Simulation summary

formula; case; functional; remark; result
isolated neutral Ca–Br atom pair; interaction energy as a fraction of the bare internuclear repulsion, lowest state identified; scalar-relativistic r2SCAN; not checked against measurements; "Coulomb screening factor for atoms 0.25 Å apart 0.190; Coulomb screening factor for atoms 0.3 Å apart 0.149; Coulomb screening factor for atoms 0.35 Å apart 0.120; Coulomb screening factor for atoms 0.4 Å apart 0.0986; Coulomb screening factor for atoms 0.45 Å apart 0.0788; Coulomb screening factor for atoms 0.5 Å apart 0.0631"
amorphous multicomponent oxide with In, Ga and Zn cations in a mole ratio of 4:2:3; O atom (bonded to 2 In and 2 Zn at 2.01 to 2.17 Å), pristine structure from quench run 5; r2SCAN with semicore states; "such values missed their lab check; a learned potential made the glass"; ¹⁷O quadrupole coupling constant (C_Q) 3.22 MHz
gaseous ZrI2; name: zirconium diiodide; CCSD(T)//ωB97X-D3(BJ); "not checked against measurements; a ground state's spin is unsure"; adiabatic electron affinity Eea 1.72 eV
Ce(NO3)(OH)(H2O)6⁺ (aq); "distorted tricapped trigonal prismatic, doublet, ligand bound by 2 O; ligand, in any protonation state: nitrate"; ωB97M-V/SMD//B3LYP-D4 with no outer waters; -; "E_HOMO -8.574 eV; LUMO eigenvalue (state may have diffuse character) 0.336 eV; continuum solvation energy -411.7 kJ/mol; magnitude of the dipole moment with the center of mass as origin 11.51 D"